Calculated properties

Compound & Space group & Case & Functional & Remark & Result \\
\hline
GaIrSc(10$\bar{1}$0) & P$\bar{6}$2m & thickness t = 12.1 Å & vdW-DF-C09 & - & density of states within about 0.2 eV of the Fermi level 0.678 states/eV per atom \\
CdCaPH & P6$_{3}$mc & neutral V$_{Cd}$, 32 atoms per supercell, pure elements as reference & DFT (LDA) & doubtful: it includes the strain energy of another functional's geometry & defect formation energy 3.2 eV \\